elementary step CH3NC(CH3)NCH2* → CH3NC(CH3)NCH* + H* at the Al/Ni-terminated (110) surface of NiAl by r²SCAN+rVV10//rev-vdW-DF2 (remark: the same calculation in rev-vdW-DF2 missed its lab check) → transition-state energy relative to the adsorbed reactant 0.68 eV, TS energy vs. gas-phase reactant -2.03 eV
additional F atom in a-Ti35Al15N50, mean over cells, most stable site half filled in equilibrium with ideal F2 gas by PBEsol on rescaled r²SCAN geometries (remark: not checked against measurements; a most stable site has a host atom moved to another place, and a lower one may have been missed; a learned potential made the glass) → log10 of the gas pressure in bar at 25 °C -148.0, log10 of the gas pressure in bar at 100 °C -116.5, log10 of the gas pressure in bar at 400 °C -60.7